{"formula": "Ru3Cd2O8", "sg": "C2/m, monoclinic", "xc": "HSEsol", "remark": "doubtful", "V/N [Å3/atom]": 11.7}
{"formula": "Co4Cu5", "sg": "I4/mmm", "xc": "EAM (force field)", "GH [GPa]": 60.55, "VRH-averaged elastic modulus E [GPa]": 157.8, "elastic stiffness c11 [GPa]": 240.5, "elastic stiffness c12 [GPa]": 49.95, "elastic stiffness c13 [GPa]": 112.1, "elastic stiffness c33 [GPa]": 174.0}
{"formula": "BaAu2Al2", "sg": "C2/m", "case": "at 0.5 GPa", "xc": "optB86b-vdW", "V/N [Å3/atom]": 22.9}
{"formula": "VWCd2N4", "sg": "P-6m2, hexagonal", "xc": "HSE06", "magnetic moment [Bohr magnetons per atom]": 0.14}